RPBE//r²SCAN+rVV10 predicts that the reaction Al* + 3 F* + CO(g) → Al vacancy + AlF3(CO)(g) at a top Al atom (originally bonded to 3 F and 3 O) on fluorinated α-Al2O3(0001), with 10.2 F per nm² (in a rebuilt form of the surface, 1.37 nm² cell) (remark: not checked against measurements; the starting site has a lower form; the surface has many rebuilt forms, and lower ones may exist) has an overall reaction energy per atom removed of 2.34 eV. r²SCAN+rVV10 predicts that the etch reaction AlF3(s) + 3 Hacac(g) → Al(acac)3(g) + 3 HF(g) of bulk AlF3 in R-3c has an overall reaction energy per atom removed of 2.22 eV.